At the DFT (PBEsol) level, Co<sub>6</sub>TiTa in No. 25 shows a magnetic moment of 0.56 μB/atom.
At the r²SCAN+D3(BJ)-ATM level, the neutral Zn vacancy (site 1 of 3) in Zn<sub>11</sub>Ca in No. 141 (24-atom supercell, Ca-rich conditions) shows a formation energy of 0.60 eV.
According to DFT (PBEsol), Bi<sub>2</sub>Sb<sub>6</sub>Te<sub>9</sub>S<sub>3</sub> in No. 6 has a hole mass (harmonic mean over directions) of 0.330 m_e.
At the DFT (PBEsol) level, a neutral N interstitial in Sn<sub>3</sub>MgCa<sub>4</sub> in No. 15 (32 atoms per supercell) shows a largest shift of a host atom of 0.127 Å.
At the DFT (PBEsol) level, Ti3FeRh2 in P4/mmm shows a bulk modulus of 209 GPa.
At the DFT (r2SCAN) level, B incorporated on the Al sublattice in AlIn<sub>7</sub>As<sub>3</sub>Sb<sub>5</sub> in No. 156 (on 1 of 4 sublattice sites) shows a lattice constant a of 4.460 Å, a lattice constant c of 29.39 Å, a mean distance from the doped site to its 4 nearest neighbours of 2.326 Å and a change in volume per atom of -0.888 %.
At the DFT (PBEsol) level, Ag<sub>4</sub>Pt<sub>11</sub>Ir in No. 40 (distant dopant pair) shows a density of states within about 0.4 eV of the Fermi level of 0.892 states/eV per atom and an interaction energy of the pair (negative for attraction) of -0.011 eV.
At the r²SCAN+SOC level, a (100) slab of Pd<sub>2</sub>YSi in No. 62 (3.6 Å thick film) (remark: doubtful: it includes the strain energy of another functional's geometry) shows a surface energy of 1.62 J/m2.